Calculated properties

1. Cl-covered Au(111) at a coverage of 1.1 Cl atoms/nm², starting from the clean surface, reaction HCl(g) → Cl(surface) + 1/2 H2(g), simulation cell with a 0.87 nm² cross-section parallel to the surface: rev-vdW-DF2//r2SCAN+rVV10 (remark: r2SCAN+rVV10 missed its lab check) cumulative average reaction energy up to this coverage, starting from zero -0.19 eV
2. GaN(0001) carrying 3 Cl per 4 outermost Ga, one impact of a neutral 15 eV Ar atom, normal incidence (polar angle 0°), impact parameter 0.1 Å to the highest atom (Cl), 0.13 Å to Cl 2.1 Å above the top and 0.40 Å to Ga at the top, slab temperature 0 K, depths below the host's topmost atom, negative above: r2SCAN molecular dynamics (remark: the total energy wasn't well conserved; one trajectory, not a mean) net potential-energy increase ΔEp after 1.3 fs -0.02 eV, net potential-energy increase ΔEp after 8.9 fs 0.07 eV, net potential-energy increase ΔEp after 16.6 fs 1.04 eV, net potential-energy increase ΔEp after 25.1 fs 6.12 eV, net potential-energy increase ΔEp after 29.7 fs 8.45 eV, net potential-energy increase ΔEp after 54.2 fs 3.91 eV
3. a shorted capacitor of polar (Pca21) ZrO2 (001) between W(110) electrodes, 8 cation planes thick, bcc W strained to fit the film, abrupt single-domain model, polarization counted from cubic fluorite, with 1/2 O removed and 1/2 F added for each outermost cation at its top interface, at the top electrode: RPBE on r2SCAN+rVV10 geometries (remark: the same calculation in r2SCAN+rVV10 missed its lab check; includes any change in the interface's bonding) n-type SBH difference between polarization states (away from minus toward the electrode) -0.14 eV
4. 5-fold site on the CrF3(01-12) surface, reaction Cr* + 3 F* + 3 Hacac(g) → Cr vacancy + Cr(acac)3(g) + 3 HF(g) at a top Cr atom (originally bonded to 5 F), simulation cell with a 1.27 nm² cross-section parallel to the surface: r2SCAN+rVV10 (remark: this method missed its lab check on which materials etch; includes a rearrangement of the surface) overall reaction energy per atom removed 3.76 eV
5. alpha-Al2O3 in R-3c, La on Al's site next to Si on Al's site, charge -1: r2SCAN (remark: such values missed their lab check) defect-induced change in the 1s binding energy of one oxygen atom 4.2 Å from the center of the defect (initial-state model, relative to the perfect crystal) -0.81 eV
6. zinc blende InAs in F-43m, Cd replacing In, charge state -1, free-carrier scattering neglected, defect concentration 1 × 10²⁰ cm⁻³: r2SCAN + T-matrix and Boltzmann transport (remark: this method missed its lab check on dopants that give free carriers; the defect's scattering is probably a little low; the host's gap nearly or wholly closes in this functional) lattice thermal conductivity κL at 200 K 30.4 W m-1 K-1, lattice thermal conductivity κL at 400 K 14.5 W m-1 K-1, lattice thermal conductivity κL at 600 K 9.05 W m-1 K-1
7. TiSi2 in Cmcm, Mn replacing Ti: r2SCAN (remark: not checked against measurements) solution energy of Mn relative to bulk Mn and bulk Ti 2.09 eV
8. zircon-type HfSiO4, Al replacing Si neighboring Al replacing Si, charge -1, spin 1/2, about Cs symmetry, nucleus: Hf with 8 O at 2.09 to 2.33 Å, 2.33 Å from the atom with the most spin: PBEsol on HSE06 geometries (remark: this charge is never the stable one) atomic spin population (Voronoi partitioning) -0.007 electrons
9. pristine monoclinic HfO2(-111), surface Hf atom (bonded to 6 O, and to S of the adsorbate; 1.1 Å below the adsorbate-free surface's top heavy atom) beside intact adsorbed MeSH, at a coverage of 0.76/nm²: r2SCAN ΔSCF on r2SCAN+rVV10 geometries (remark: its lab check passed, but had no case like this; at best metastable, as a reacted form is lower; less sure for a transition metal in a compound) EB(Hf 4f7/2) − EB(substrate Hf 4f7/2) 0.15 eV, initial-state contribution to the substrate-referenced hafnium 4f7/2 binding-energy shift 0.15 eV, final-state (screening) contribution to the Hf 4f7/2 binding energy shift from the substrate line 0.00 eV
10. adsorbate-free Ir(111), band of the Si-Cl stretch of Cl bonded to Ir and Si (mixed with the bend of IrH bonded to 9 Ir and Si; symmetric Ir-Si stretch of SiH bonded to Cl and two Ir; the lower in wavenumber of 2 such; one mode per cell) at the reacting site before the step SiH2Cl* → SiH2* + Cl* (earlier: SiH2Cl2 dissociates at its bond to Cl), cell covering 1.0 square nanometres: PBEsol (remark: one H had left the Si atom beforehand, which the equation doesn't show) mean length of the bonds involved in the stretch 2.162 Å
11. β-Si3N4(0001) terminated with 6.0 NH2 and 6.0 NH groups per nm², reaction N-H* + B(OMe)3 → N-B(OMe)2* + MeOH (first ligand exchange), calculated in a cell of 1.50 square nanometers: RPBE//r2SCAN+rVV10 (remark: r2SCAN+rVV10 missed its lab check on barriers) barrier height ΔE‡ referenced to the adsorbed reactant state 1.79 eV, energy of the transition state with respect to the infinitely separated reactants 2.06 eV, Ea,rev (from adsorbed products) 1.32 eV, overall barrier for reaction and desorption, taken as the largest uphill energy difference from any earlier to any later state 2.06 eV
12. wurtzite AlN in P63mc, C on N's site next to a vacancy of Al, net spin 1 μB at charge +1 and 0 μB at charge 0, in a metastable form at charge +1: r2SCAN + one-dimensional multiphonon theory with HSE06 coupling (remark: it has rearranged away from the named sites; one charge is never the lowest (negative U); the same atoms are lower as another defect; such values missed their lab check badly, and real capture can be far faster) direct non-radiative multiphonon capture cross-section for holes at 300 K, defect initially in charge state 0 7.4e-18 cm²